Calculated properties

Q: What does r²SCAN give for tetragonal HfSrO3 in I4/mcm (+3% biaxial strain in the (001) plane)?
A: The perpendicular strain ε⊥ along the (001) normal is -1.355 %.

Task: estimate the r²SCAN result for BiMgBaF in P4/nmm (+1% biaxial strain in the (001) plane).
Answer: perpendicular strain ε⊥ along the (001) normal -1.209 %

Task: estimate the r²SCAN result for TiCdLiNaO4 in I-4 (+3% biaxial strain in the (001) plane).
Answer: perpendicular strain ε⊥ along the (001) normal -5.993 %

Task: estimate the r²SCAN result for H2CdO2 in Cm (+3% biaxial strain in the (001) plane).
Answer: perpendicular strain ε⊥ along the (001) normal -3.881 %

Task: estimate the r²SCAN result for Ca4AuCu in I422 (+2% biaxial strain in the (001) plane).
Answer: perpendicular strain ε⊥ along the (001) normal -1.593 %

Q: What does r²SCAN give for ZrS in P4/nmm (+1% biaxial strain in the (001) plane)?
A: The perpendicular strain ε⊥ along the (001) normal is -0.780 %.

Task: estimate the r²SCAN result for Ga3AlN4 in I-42m (+2.4% biaxial strain in the (001) plane).
Answer: perpendicular strain ε⊥ along the (001) normal -2.661 %

Task: estimate the r²SCAN result for Au3Pt in C2/m (+2.4% biaxial strain in the (001) plane).
Answer: perpendicular strain ε⊥ along the (001) normal -3.601 %

Task: estimate the HSE result for GaZn2PN4 in I-4 (+1% biaxial strain in the (001) plane).
Answer: perpendicular strain ε⊥ along the (001) normal -1.132 %

Task: estimate the r²SCAN result for SnSi7 in P-4m2 (+1% biaxial strain in the (001) plane).
Answer: perpendicular strain ε⊥ along the (001) normal -0.761 %

Q: What does r²SCAN give for Sn3NiBa in I4mm (-2% biaxial strain in the (001) plane)?
A: The perpendicular strain ε⊥ along the (001) normal is 1.456 %.

Task: estimate the HSE result for Ba2ZrTiN4 in P4mm (+1.2% biaxial strain in the (001) plane).
Answer: perpendicular strain ε⊥ along the (001) normal -1.295 %

Q: What does r²SCAN give for NbTiLa2Ge2 in P-4m2 (+2% biaxial strain in the (001) plane)?
A: The perpendicular strain ε⊥ along the (001) normal is -2.637 %.

Task: estimate the r²SCAN result for HfAg2LiNaS4 in P-42m (+2% biaxial strain in the (001) plane).
Answer: perpendicular strain ε⊥ along the (001) normal -1.115 %

Q: What does r²SCAN give for AlB4N5 in I-4m2 (-2.25% biaxial strain in the (001) plane)?
A: The perpendicular strain ε⊥ along the (001) normal is 1.065 %.

Q: What does r²SCAN give for Ge3Si2C in I-4m2 (+1% biaxial strain in the (001) plane)?
A: The perpendicular strain ε⊥ along the (001) normal is -0.657 %.